First-principles data

Mo2SiS6 (Aem2) by r²SCAN+rVV10 → net magnetic moment 0.00 μB/atom
ordered Cs<sub>0.8</sub>Rb<sub>0.2</sub>Cl (Cmcm, #63) by GGA-PBE → volume 52.5 Å³/atom
rock-salt GaN (Fm-3m, #225) by HSE → calculated band gap 1.95 eV; vs experimental value: GaN (wurtzite, P63mc): band gap = 3.4 eV (at Γ)
Eu(OH)Br2 (Pmmn) by r²SCAN (remark: the magnetic order is undecided) → largest atomic moment 6.09 μB, magnetisation 0.64 T, size of the spin polarisation at Fermi level 100 %, lead of parallel spins over the best other order 1 meV per magnetic atom